HSE06 on r2SCAN geometries gives an O atom (bonded to 1 In and 3 Zn; to 1 In and 4 Zn without the defect; 2.72 Å from the defect) at an O vacancy holding two H (charge 0; as two H on metals; the missing O was bonded to 2 In, 1 Ga and 1 Zn; nearest metals In at 2.1 Å, In at 2.1 Å, Ga at 2.3 Å, Zn at 2.8 Å and Ga at 3.3 Å) in In-Ga-Zn oxide (amorphous, 3:1:2 metal atomic ratio) (remark: such values missed their lab check; a learned potential made the glass; includes a lasting rearrangement of the glass; the sign means little, as η is near 1) a C_Q (e²qQ/h) of ¹⁷O of -2.58 MHz.
rev-vdW-DF2 predicts that the elementary step BH2Cl* + * → BH2* + Cl* on Ru(0001) has a breaking B-Cl bond distance at the TS of 2.41 angstrom, a ν‡ (magnitude of the imaginary frequency, fixed slab) of 144 1/cm, a net charge on the adsorbate at the saddle point (Bader partitioning) of -0.48 e and a ZPE correction to the forward barrier of -0.03 eV.
PBE0-D3(BJ)//ωB97X-D3(BJ) predicts that the gas-phase dissociative electron attachment e⁻ + AlMe2(CH2Ph) → AlMe2⁻ + CH2Ph (remark: not checked against measurements) has a reaction threshold energy from thermochemistry at 0 K of 2.11 eV.
r2SCAN gives an O atom (bonded to 2 In and 1 Zn; to 2 In and 2 Zn without the defect; 3.71 Å from the defect) at interstitial H (charge -1; as a hydroxyl; nearest metals In at 2.5 Å, In at 2.6 Å, In at 2.6 Å, In at 2.7 Å and Zn at 3.4 Å) in In-Ga-Zn oxide (amorphous, 5:1:3 metal atomic ratio) (remark: not checked against measurements; a learned potential made the glass; it may ionize in a larger cell; metals trap two of the electrons, and in HSE06 such forms are almost never as stable as charge +1; includes a lasting rearrangement of the glass; without the cell's charged background, about 0.2 eV higher per unit of positive charge; with the core hole its sign may differ) a ΔE_B(O 1s, initial state) with respect to the pristine-film O average of -0.31 eV and an O 1s binding energy shift without final-state effects, relative to the same atom in the absence of the defect of 0.09 eV.
r2SCAN gives F dopant in an interstitial position at the Σ5 [001](210) symmetric tilt grain boundary in RuAl of CsCl type (most stable site, one solute atom per 1.19 nm²) a nearest Al neighbor distance of the F solute of 1.98 angstrom, a nearest Ru neighbor distance of the F solute of 2.47 angstrom, a Bader charge of the F solute of -1.03 e and an atomic volume of the F solute (Voronoi) of 10.4 Å^3.
RPBE ΔSCF on r2SCAN+rVV10 geometries gives a C atom (in C3H9Si; bonded to 3 H and Si; one of 3 alike) of the adsorbed product of the step SiMe3(NMe2) → SiMe3* + NMe2* on Mo(110), with half a layer of O in threefold hollows (2×1) (coverage 0.89 per nm²) (remark: not checked against measurements; the product may have lower forms; the hole is probably overscreened in this small cell) a C 1s core-level shift vs. C bound to 3 H and Si in gas-phase DMATMS after adding the work function of the adsorbate-free surface of -0.33 eV.
r2SCAN+rVV10 gives (Mg, Si)-codoped w-AlN with Mg on 16.7% and Si on 16.7% of cation sites ((0001) film at -3% biaxial strain, one quasi-random Al32Mg8Si8N48 cell) an effective CN of Al of 3.9, an average bond distance of Al to its bonded neighbors of 1.857 angstrom, an effective CN of Mg of 3.9, an average bond distance of Mg to its bonded neighbors of 1.993 angstrom, an effective CN of Si of 3.9 and an average bond distance of Si to its bonded neighbors of 1.749 angstrom.
r2SCAN on r2SCAN+rVV10 geometries gives a Zr atom (in C9H17N2O3Zr; bonded to 2 N and 3 C, and to 2 O of the surface) of the adsorbed product of the step O-Zr(C5H5)(NMe2)2* + O3 → O-Zr(NMe2)2(C5H5O3)* (earlier: ZrCp(NMe2)3 binds at O-H and loses NMe2 as HNMe2) on hydroxylated monoclinic ZrO2(-111) surface (4.5 bridging OH/nm²) (coverage 0.75 per nm²) (remark: the product may have lower forms) a Bader charge on Zr in the ground state of 2.33 e, a Bader charge of Zr with the core hole (hole charge included) of 2.23 e and a number of electrons gained by the adsorbate on core-hole formation from Bader analysis, which overestimates the charge transfer of 0.40.
RPA+rSE@PBEsol//r2SCAN+rVV10 predicts that SiMe3Cl adsorbed on aminated monoclinic HfO2(001), with 3.8 bridging NH2 and 3.8 bridging OH per nm² (coverage 0.95 per nm², intact) (remark: not checked against measurements; the surface is metastable, as it has a lower form; at best metastable, as a reacted form is lower in r2SCAN+rVV10) has an adsorption energy, defined as E(adsorbate/surface) − E(surface) − E(free adsorbate) of -0.49 eV.
r2SCAN+rVV10 predicts that As on S's site in free-standing monolayer 1T-PtS2 (remark: a lower bound, as the guest's own compounds aren't counted; not checked against measurements) has a defect formation energy in the neutral charge state, Pt-rich limit, elemental solid As reference of 0.76 eV and a defect formation energy in the neutral charge state, S-rich limit, elemental solid As reference of 1.31 eV.
rev-vdW-DF2 predicts that an adlayer of atomic Ti on Si/Ti-terminated C54-TiSi2(131) (axes a < b < c) (1.11 nm² cell) (remark: not checked against measurements; the surface itself rearranges; lies above a mixture of thinner and denser layers in rev-vdW-DF2) has an average formation energy per adsorbate with respect to solid Ti, 3.6 adsorbates/nm² of 0.38 eV.
transition-state theory on ωB97M-V//r2SCAN+rVV10 predicts that H2O adsorbed on a full inhibitor layer of butanethiol (bound by BuSH + OH* → C4H9S* + H2O; 4.1 per nm²) on a-WO3 with 4.1 OH/nm² (W native oxide model) (1.46 nm² cell) (remark: r2SCAN+rVV10 missed its lab check on layers' densities and losses; one patch of a glass that a learned potential made) has an Arrhenius activation energy of molecular desorption at 250 °C of 0.35 eV, a lg(k_des/s⁻¹), molecular desorption, T = 150 °C of 10.7, a lg(k_des/s⁻¹), molecular desorption, T = 250 °C of 11.5, a lg(k_des/s⁻¹), molecular desorption, T = 350 °C of 12.0 and a lg(k_des/s⁻¹), molecular desorption, T = 450 °C of 12.3.